Simulation summary

compound & symmetry & case & functional & remark & result \\
\hline
SrSnSi$_{2}$ & P4/mmm & at 0.5 GPa & PBE+SOC & doubtful & Fermi velocity averaged over the Fermi surface 6.045 10⁵ m/s \\
PtMn$_{3}$ & Pm$\bar{3}$m & - & rVV10 & not the ground state; doubtful & Fermi velocity averaged over the Fermi surface 3.451 10⁵ m/s \\
NiCd & P-6m2 & - & r2SCAN & doubtful & Fermi velocity averaged over the Fermi surface 4.486 10⁵ m/s \\
BaSc$_{2}$Zr & P$\bar{6}$m2 & lattice parameters set to BaY$_{2}$Zr values & PBEsol & doubtful & Fermi velocity averaged over the Fermi surface 1.948 10⁵ m/s \\
In$_{3}$Ga & Cmmm & at 3 GPa & LDA & doubtful & Fermi velocity averaged over the Fermi surface 11.35 10⁵ m/s \\
zirconium nitride & P6$_{3}$/mmc & (0001)-plane biaxial strain: +3% & r2SCAN & doubtful & Fermi velocity averaged over the Fermi surface 4.581 10⁵ m/s \\
vanadium diselenide & P$\bar{3}$m1 & - & PBE+D3(BJ) & not the ground state; doubtful & Fermi velocity averaged over the Fermi surface 3.325 10⁵ m/s \\
AgGaSn & I4mm & +2% biaxial strain in the (001) plane & PBEsol & doubtful & Fermi velocity averaged over the Fermi surface 10.89 10⁵ m/s; energy difference ΔE with respect to the unstrained lattice 2.872 meV per atom \\
CoMo & Pm$\bar{3}$m & - & PBE & doubtful & Fermi velocity averaged over the Fermi surface 3.380 10⁵ m/s \\
IrCo$_{3}$ & Pm$\bar{3}$m & lattice parameters set to TaCo$_{3}$ values & r2SCAN & doubtful & Fermi velocity averaged over the Fermi surface 3.946 10⁵ m/s \\
niobium phosphide & P6$_{3}$/mmc & hexagonal wurtzite as starting point & AM05 & doubtful & Fermi velocity averaged over the Fermi surface 4.332 10⁵ m/s \\
AuGaOTe & R3m & at 2 GPa & rSCAN & doubtful & Fermi velocity averaged over the Fermi surface 9.192 10⁵ m/s \\